Calculated properties

crystal & symmetry & case & theory & remark & result & observed \\
\hline
bcc Cu & - & - & DFT (PBEsol) & - & density of states within about 0.2 eV of the Fermi level 0.307 states/eV per atom; mean Fermi velocity 10.85 10⁵ m/s; energy relative to the fcc structure 39.66 meV/atom & - \\
Ge$_2$Si$_3$ & R3m & +2.4% biaxial strain in the (0001) plane & MACE-MPA-0 (machine-learned potential) & - & volume 22.3 Å³ per atom & - \\
PbSe & - & freestanding sheet, +1.2% biaxial strain in its plane & optB88-vdW & - & hole mass (harmonic mean over directions) 0.161 m_e; energy relative to the unstrained cell 3.216 meV/atom; mean in-plane stress, positive in tension 0.849 N/m & - \\
TaTiNb2Cu4 & P4mm & at 4 GPa & DFT (r2SCAN) & - & change in volume -2.225 % & - \\
NbMnCo & Amm2 & - & DFT (PBE) & - & volume 13.0 Å³ per atom & - \\
SrCaZr$_2$O$_6$ & P4/mmm & - & DFT-LDA & without LO-TO splitting & highest zone-center phonon 829 cm⁻¹ & - \\
cubic CdZrO$_3$ & - & - & DFT (PBEsol) & without LO-TO splitting & highest zone-center phonon 618 cm⁻¹ & - \\
WO$_3$ & P2$_1$/c & - & DFT (r2SCAN) & - & electron effective mass 0.47 electron masses & - \\
4H-ZnS & - & - & HSE06@PBE & - & calculated smallest direct gap 3.450 eV & band gap = 3.85 eV (4H) \\
MgCo$_4$O$_5$ & R3m & - & DFT (PBE) & doubtful & density of states within about 0.2 eV of the Fermi level 0.749 states/eV per atom; spin polarisation near the Fermi level -50.92 % & - \\
Zr$_2$HfO$_6$ & P$\bar{3}$m1 & - & WC & - & calculated smallest direct gap 3.592 eV & - \\
SnZnS2 & R3m & +1.2% biaxial strain in the (0001) plane & rev-vdW-DF2 & - & energy relative to the unstrained cell 1.994 meV/atom & - \\
YVF$_7$ & P2$_1$/m & - & DFT (r2SCAN) & - & largest spin moment on one atom 0.970 μB & - \\
Cu2InAlO4 & C2/m & +0.8% uniaxial strain along [010] & DFT-LDA & - & electron effective mass 0.53 electron masses & - \\
La2RuAlO6 & P4/mmm & at 2.5 GPa & DFT (PBEsol) & doubtful & largest spin moment on one atom 0.142 μB & - \\
CdPb5O6 & - & sheet, +0.5% uniaxial strain in its plane, at right angles to a shortest lattice vector & HSE06@PBE & - & calculated band gap 3.25 eV & - \\